Calculated properties

Formula; System; Functional; Remark; A_iso(⁶⁹Ga) [MHz]; Dipolar hyperfine coupling T(⁶⁹Ga) (A∥ = A_iso + 2T) [MHz]
hexagonal gallium nitride; arsenic–arsenic defect pair (As_N–As_N), charge +1, spin 1/2, about Cs symmetry, nucleus: Ga with 3 N at 1.92 to 1.93 Å and 1 As at 2.28 Å, 2.28 Å from the atom with the most spin, mean of 2 alike; DD-PBE0 on HSE06 geometries; the isotropic part lacks core polarization; -24.6; -1.13